First-principles data

Compound	Space group	Case	Method	Result	expt.
wurtzite AlN	P6_3mc, No. 186	+0.5% uniaxial strain along [0001]	HSE06@PBE	calculated lowest direct band-gap energy E_dir 5.539 eV	unstrained AlN (2H, P63mc): band gap 6.2 eV (direct)
CoPt2RuSi4	Pm, No. 6	at 3 GPa	PBEsol	density of electronic states g(E) within roughly 0.2 eV on either side of the Fermi level 0.296 states/eV per atom; maximum spin magnetic moment on a single atom 0.066 μB	-
PdPtCo2O4	C2/m	-3% biaxial strain in the (100) plane	PBEsol	unit-cell parameter a 12.09 Å; unit cell dimension b 2.728 Å; c-axis lattice parameter 4.718 Å; ρ 10.41 g/cm^3; avg. NN distance rNN 1.897 Å; shortest Co–neighbor distance in the first coordination shell 1.861 Å	-
Mg5ZnO6	P31m, No. 157	+0.75% shear strain between [11-20] and [0001]	PBE	orientationally averaged effective hole mass (harmonic average) 1.132 m_e; ΔE vs. the undeformed cell 0.111 meV atom⁻¹; shear stress component 0.391 GPa	-